Simulation summary

PBEsol predicts that a substitutional scandium impurity at the zirconium site (Sc_Zr) (site 1 of 2) in orthorhombic ordered Hf0.5Zr0.375Ti0.125 [Pmn21] (1 in 12) has an electronic density of states near the Fermi level (within about 0.4 eV) of 1.057 states/eV per atom. SOGGA gives the (110) face of tetragonal Ni1 O4 Ta1 [I41md] (9.3 Å film) a magnetic moment of 0.17 μB/atom. PBEsol gives a neutral osmium-on-rubidium antisite defect (Os_Rb) in monoclinic Cl4 F2 Os1 Rb2 [C2/m] (36-atom cell, from the pure elements) an E_f of 7.08 eV. rVV10 gives monoclinic Mo2 Re1 Se6 [Cm] an E_form of -0.40 eV per atom.